Computed values

A neutral vacant Ga site (next to 1 N) in Ga$_{3}$NAs$_{2}$ [C222$_{1}$] (24-atom supercell, referenced to the pure elements) was studied in PET-OMat-S (machine-learned potential), where its formation enthalpy equals 2.41 eV.
Within optB88-vdW, the (001) surface of Hf8Al [I4/mmm] (8.5 Å film) (remark: doubtful: it includes the strain energy of another functional's geometry) is found to have a γ$_{surf}$ of 1.92 J m-2.
Within TASK, P on the Si site in a sheet of silicon carbide (2.78% P-doped) is found to have a total magnetization of the cell of 1 Bohr magnetons and a maximum local spin moment of 0.256 Bohr magnetons.
A (010) surface slab of PtCoGe (thickness t ≈ 9 Å (ordered-cell indices), Ni substitution at the outermost Co sites) was studied in r2SCAN, where its net magnetic moment μ equals 0.25 μ_B/atom.
The (101) surface plane of rubidium calcium chloride [P4/mbm] (film 6.5 angstroms in thickness) was studied in PBEsol, where its γ$_{surf}$ equals 0.23 J m-2.
Li$_{2}$ZnHfS$_{4}$ [P$\bar{4}$2m] was studied in r2SCAN, where its bulk modulus B$_{0}$ equals 44 GPa.
Ti$_{3}$Ir$_{2}$NiGa$_{2}$Si [Amm2] was studied in HSE06, where its volume per atom equals 14.2 Å^3/atom.
Within r2SCAN, Sc$_{2}$NbVO$_{8}$ [Amm2] is found to have a photon energy at which the absorption coefficient reaches 10 μm⁻¹ of 4.117 eV, a R at 589 nm of 13.92 %, an index of refraction at 589 nm of 2.190, an imaginary part of the refractive index at 589 nm of 0.000, an index of refraction at 193 nm of 2.166 and an imaginary part of the refractive index at 193 nm of 1.181.
Within PBEsol+DMFT, Hf$_{4}$RuCo [P4/mmm] is found to have a long-time d-shell moment in the paramagnet (maximum over sites) of 0.547 Bohr magnetons, a maximum instantaneous local moment of a d shell of 1.506 Bohr magnetons and a ratio of the quasiparticle effective mass to the band mass of 1.321.
TaTiV3Cu [R3m] was studied in SG4 (remark: doubtful: it includes the strain energy of another functional's geometry), where its energy relative to the composition-weighted average of Ti$_{2}$V$_{3}$Cu and Ta$_{2}$V$_{3}$Cu in their R$\bar{3}$m forms equals 4.515 meV atom⁻¹.
The (100) surface plane of HfZrCoSi$_{2}$ [I$\bar{4}$m2] (film 3.8 angstroms in thickness) was studied in r2SCAN (remark: doubtful), where its vacuum work function equals 3.60 eV.
Within HSE06, the (001) surface plane of SrCuMnTe$_{3}$ [P2$_{1}$/m] (film 9.0 angstroms in thickness) is found to have a calculated bandgap of 0.00 eV.
Within PBEsol, Y$_{2}$ScIn$_{2}$ [P4/mbm] is found to have a lowest Γ-point phonon frequency excluding acoustic modes (imaginary reported as negative) of 67.29 cm^-1.
Within TASK, Mo on the Cd site in wurtzite cadmium selenide (1 out of 18) is found to have a calculated max. energy gap near E$_{F}$ of 1.997 eV and a calculated energy gap between occupied and unoccupied states of 0.037 eV. In the lab, undoped CdSe (wurtzite, P63mc) shows a band gap of 1.75 eV (298 K).
Fe on the Ni site in Ti$_{4}$NiC$_{2}$ [Cmcm] (1 out of 6) was studied in LDA, where its average DOS within approximately ±0.4 eV of the Fermi level equals 0.615 states/eV per atom.
Ga on the Cu site in dicalcium cuprate [Immm] (1 out of 5) was studied in r2SCAN, where its average DOS within approximately ±0.4 eV of the Fermi level equals 0.150 states/eV per atom.